r2SCAN+rVV10 gives Sc2STe2 in R-3m (+1.6% biaxial strain in (0001), no Poisson relaxation) a calculated min. direct gap of 1.166 eV.
r2SCAN gives KAgCl3 in R-3c (+0.8% biaxial strain in the (0001) plane) a volume of 25.7 A^3/atom.
PBEsol gives Ti5Ge2Si3 in P2/m (at 4.5 GPa) a volume of 14.1 A^3/atom.
r2SCAN+D3(BJ) gives CClF3 in Cmc21 an E_form of -1.54 eV per atom.
PET-MAD-S 1.6 (machine-learned potential) predicts that the sodium magnesium mercury fluoride Na2MgHgF6 in R3 (R3 site ordering, fraction of unlike pairs = 100%) has a volume of 13.3 A^3/atom.
PBEsol gives Nb2Mo5 intermetallic in I4/mmm (-0.8% uniaxial strain parallel to [110]) a calculated energy gap of 0.00 eV.
HSE06+D3(BJ) predicts that ZrSe3 in Cmcm (at 2 GPa) has a calculated min. direct gap of 1.128 eV.
WC predicts that CdPbSeTe in P4/nmm (at 4 GPa) has a calculated energy gap of 0.00 eV.
HSE12 gives the titanium palladium silicide Ti3Pd4Si4 in Immm a density of states within about 0.4 eV of the Fermi energy of 0.227 states/eV per atom.
MACE-MPA-0 (machine-learned potential) gives MgAg4P2 in P42/mnm a G_Hill of 16.82 GPa, an E_VRH of 46.52 GPa, an elastic tensor component C11 of 89.36 GPa, an elastic tensor component C12 of 53.45 GPa, an elastic tensor component C13 of 54.13 GPa and an elastic tensor component C33 of 94.00 GPa.
HSEsol predicts that the zinc lead oxide ZnPbO3 in R32 has a calculated energy gap of 1.35 eV.
r2SCAN predicts that Rh2NiAl4 in R-3m has a volume of 14.1 A^3/atom.
r2SCAN-L predicts that the iron silicide FeSi2 in Fm-3m has a density of states within about 0.2 eV of the Fermi energy of 0.886 states/eV per atom and a mean carrier speed at the Fermi energy of 4.049 10⁵ m/s.
OFR2 gives MgGa6Al intermetallic in P4/mmm a density of states within about 0.2 eV of the Fermi energy of 0.372 states/eV per atom.
r2SCAN+SOC predicts that UCoGa5 intermetallic in P4/mmm (+1% uniaxial strain parallel to [001]) has a density of states within about 0.2 eV of the Fermi energy of 0.682 states/eV per atom, an E_strained − E_unstrained of 0.935 meV per atom and a uniaxial tensile stress (negative in compression) of 1.746 GPa.
HSEsol+SOC predicts that NbRu5RhAl5 in I-4m2 has a density of states within about 0.4 eV of the Fermi energy of 0.318 states/eV per atom.